a Ge dangling bond (backed by three Ge) with added H near the interface of nitrided GeO2 on Ge(001), 0.9 Å into the Ge from interface 2; HSE (remark: one site in one model; shallow levels aren't counted; a lower structure may be missing); equilibrium charge state for any Fermi level position in the Ge gap: 0.00 e